DFT results

formula, case, theory, remark, result
freestanding (100)-oriented antipolar Pbca ZrO₂ thin film with a thickness of 7 cation layers, "indices in the a, b, c = 10.1, 5.3, 5.1 Å setting, adsorbate-free", r2SCAN+rVV10, not checked against measurements, mean d(M–O_2c) on the lower-E_vac face 1.99 Å; mean Bader partial charge of O with cation coordination number 2 at the lower-vacuum-level termination -1.23 e; mean d(M–O_4c) on the lower-E_vac face 2.23 Å; mean Bader partial charge of O with cation coordination number 4 at the lower-vacuum-level termination -1.37 e
a free-standing (100) film of 6 cation layers cut from monoclinic (P21/c) HfO2, with 1 × (O added as a peroxide) on each face per 27 Å² cell, r2SCAN+rVV10, not checked against measurements, mean d(M–O_2c) on the lower-E_vac face 1.95 Å; mean Bader partial charge of O with cation coordination number 2 at the lower-vacuum-level termination -1.19 e; mean d(M–O_4c) on the lower-E_vac face 2.22 Å; mean Bader partial charge of O with cation coordination number 4 at the lower-vacuum-level termination -1.36 e; mean bond length of peroxide O bound to 2 cations (at the face with the lower vacuum level) 2.18 Å; mean Bader charge of peroxide O bound to 2 cations (at the face with the lower vacuum level) -0.65 e
freestanding (100)-oriented antipolar Pbca Hf₀.₅Zr₀.₅O₂ thin film with a thickness of 6 cation layers, "indexed with a = 10.0 Å, b = 5.2 Å, c = 5.1 Å, alternating Hf/Zr planes, -1.5% in-plane biaxial strain, unpassivated", r2SCAN+rVV10, not checked against measurements, mean d(M–O_2c) on the lower-E_vac face 1.99 Å; mean Bader partial charge of O with cation coordination number 2 at the lower-vacuum-level termination -1.24 e; mean d(M–O_4c) on the lower-E_vac face 2.20 Å; mean Bader partial charge of O with cation coordination number 4 at the lower-vacuum-level termination -1.36 e
"substrate-free TiO₂ film (tetragonal rutile, P42/mnm) with (001) orientation and 10 layers of cations", "relaxed in-plane lattice parameters, as-cut surface areas, clean surfaces", r2SCAN+rVV10, not checked against measurements, ⟨M–O⟩ bond length of 2-coordinated surface O atoms 1.86 Å; mean net Bader charge of surface O coordinated to 2 metal atoms -1.13 e